First-principles data

- lead selenide (PbSe) (space group P63/mmc): r2SCAN hole mass (harmonic mean over directions) 0.256 m_e; vs lab value: PbSe (Fm-3m): hole mass = 0.34 m_e (300 K)
- Zn2InAl3O8 (zinc indium aluminum oxide) (space group R-3m), external pressure of 12 GPa: PBEsol hole mass (harmonic mean over directions) 1.739 m_e
- GeSe, sheet, +1.6% uniaxial strain in its plane, at right angles to a shortest lattice vector: LAK (remark: doubtful) hole mass (harmonic mean over directions) 1.635 m_e
- NaLiNb2O6 (sodium lithium niobium oxide) (space group R3), +0.5% equibiaxial strain in (0001): PBE (remark: doubtful) hole mass (harmonic mean over directions) 2.931 m_e
- W3MoS8 (tungsten molybdenum sulfide) (space group P-6m2), [1-100], [0001] shear strain component = +2.25%: GFN1-xTB (tight binding) hole mass (harmonic mean over directions) 0.702 m_e, energy relative to the unstrained cell 0.280 meV/atom, shear stress 0.229 GPa
- Al8Se5S3 (space group Pm): PBE+D3 hole mass (harmonic mean over directions) 0.478 m_e
- SnYSbTe4, sheet: PBEsol hole mass (harmonic mean over directions) 0.214 m_e
- beta-K2SO4-type barium orthosilicate, -0.75% equibiaxial strain in (010): PBEsol (remark: doubtful) hole mass (harmonic mean over directions) 2.278 m_e
- scandium oxide (Sc2O3) (space group Pbcn), lattice parameters set to Y2O3 values: r2SCAN hole mass (harmonic mean over directions) 1.352 m_e
- YSi2NbO8 (space group I-4), +1.5% equibiaxial strain in (100): PBEsol hole mass (harmonic mean over directions) 1.418 m_e, energy relative to the unstrained cell 4.361 meV/atom, mean in-plane stress, positive in tension 4.889 GPa
- HfZr2TiSe8 (space group P-4m2): r2SCAN hole mass (harmonic mean over directions) 0.272 m_e
- α-cristobalite silica (space group P41212), external pressure of 6 GPa: PBEsol hole mass (harmonic mean over directions) 1.808 m_e
- orthorhombic silicon disulfide (space group Ibam): LDA hole mass (harmonic mean over directions) 1.448 m_e
- InAlSb2 (indium aluminum antimonide) (space group P3m1), -1.5% equibiaxial strain in (0001): r2SCAN hole mass (harmonic mean over directions) 0.152 m_e
- magnesium sulfide (MgS) (space group P63mc), +2% equibiaxial strain in (0001): PBE+D3(BJ) hole mass (harmonic mean over directions) 0.669 m_e, energy relative to the unstrained cell 5.488 meV/atom, mean in-plane stress, positive in tension 1.985 GPa
- CPH6F, isolated sheet: LDA hole mass (harmonic mean over directions) 2.954 m_e
- Sc5InN6 (scandium indium nitride) (space group P2/m): PBE hole mass (harmonic mean over directions) 0.443 m_e
- InNbC2 (space group P63mc), -3% biaxial strain in the (0001) plane: PBEsol hole mass (harmonic mean over directions) 1.079 m_e, energy relative to the unstrained cell 24.77 meV/atom, mean in-plane stress, positive in tension -8.806 GPa
- gamma-silicon nitride (space group Fd-3m), -0.8% equibiaxial strain in (110): r2SCAN (remark: doubtful) hole mass (harmonic mean over directions) 0.687 m_e
- TiSnSi2O8 (space group I-4m2): PBE hole mass (harmonic mean over directions) 2.041 m_e
- wurtzite AlN (space group P63mc), +0.8% uniaxial strain along [0001]: PBE hole mass (harmonic mean over directions) 0.689 m_e, energy relative to the unstrained cell 0.561 meV/atom, uniaxial stress, positive in tension 2.537 GPa
- AgCuAl2S4 (silver copper aluminum sulfide) (space group I-4): PBEsol hole mass (harmonic mean over directions) 0.735 m_e, shear modulus (Hill average) 28.01 GPa, Young's modulus (Hill average) 75.52 GPa, elastic constant C11 106.3 GPa, elastic constant C12 69.89 GPa
- PZT 50/50 (Pb2ZrTiO6) (space group P4/mmm): PBE+U hole mass (harmonic mean over directions) 0.444 m_e
- Ge2SiN4 (space group I-42d), -2% equibiaxial strain in (001): LDA (remark: doubtful) hole mass (harmonic mean over directions) 1.381 m_e